DFT results

VCrCl₆, sheet, uniaxially strained in-plane by -0.5%, normal to a shortest lattice vector by GGA-PBEsol → work function 5.76 eV
GeSb₂Se₄, sheet, +1.5% equibiaxial in-plane strain by LDA (remark: doubtful) → work function 5.83 eV
molybdenum(IV) selenide (MoSe₂), sheet by rSCAN → work function 5.38 eV
HfSeTe, sheet by GGA-PBEsol (remark: doubtful) → work function 4.78 eV
ZrTe5, sheet by TPSS → work function 4.40 eV
WSeTe, sheet, lattice parameters set to ZrSeTe values by GGA-PBEsol (remark: doubtful) → work function 5.07 eV
HfSnSe₄, sheet by r²SCAN → work function 6.09 eV
NbSnSe₄, sheet, lattice parameters set to NbSnS₄ values by GGA-PBE → work function 5.15 eV
Fe2AsCl, sheet, +1.6% uniaxial strain along a shortest lattice vector by GGA-PBE (remark: doubtful) → work function 5.21 eV
WPt₂Te₆, sheet by GGA-PBE (remark: doubtful) → work function 3.86 eV
NbMoSe₄, sheet, -0.8% equibiaxial in-plane strain by r²SCAN → work function 5.61 eV
ordered SnS₀.₅Se₁.₅, sheet, lattice parameters set to Mo₂SSe₃ values by GGA-PBEsol (remark: doubtful) → work function 5.41 eV
MoReS4, sheet by GGA-PBEsol → work function 4.52 eV
ZrSnSe4, sheet by optB88-vdW → work function 6.22 eV
MoSnS2Se2, sheet, on the lattice of ZrSnS2Se2 by r²SCAN (remark: doubtful) → work function 5.77 eV
ReSeTe, sheet by r²SCAN+SOC (remark: doubtful) → work function 4.43 eV